DFT results

| formula | space group | system | theory | remark | result |
|---|---|---|---|---|---|
| Ga2TeSe | R3m | Cl substituting for Se, under -1% of biaxial strain in the (0001) plane (on the ordered crystal's own axes), 25% Cl | PBE+D3(BJ) | - | lattice constant a 3.899 Å; lattice constant c 24.40 Å; mean distance from the doped site to its 3 nearest neighbours 2.603 Å; change in volume per atom -0.322 % |
| Al2Ga2Te2SeS | - | sheet | PBEsol+D3 | doubtful | ionization potential 5.69 eV |